DFT results

Q: What does HSE06@PBE give for Sn$_{2}$Hf$_{2}$S$_{7}$Se (Cm) ((001)-plane biaxial strain: +2%, cell clamped out of plane)?
A: The theoretical smallest direct gap is 1.005 eV.